First-principles data

In3GaAsSb3 (Pmm2, No. 25)
functional: r2SCAN
cell parameter a: 4.480 Å
b lattice parameter: 4.503 Å
unit-cell edge length c: 12.67 Å
density ρ: 5.550 g/cm3
⟨d_NN⟩: 2.721 Å
shortest bond length from Sb to its first coordination sphere: 2.683 Å

Ga2AlN3 (P63mc, No. 186)
functional: MACE-MPA-0 (machine-learned potential)
formation energy per atom: -0.84 eV/atom

MnFePdNi5 (Amm2, No. 38), -3% isotropic strain within the (001) plane
functional: PET-OMat-S (machine-learned potential)
E_strain: 17.04 meV/atom
mean in-plane stress σ_∥ (positive = tensile): -8.255 GPa

Sn2SeTe, sheet
functional: PBEsol
ionisation energy: 4.04 eV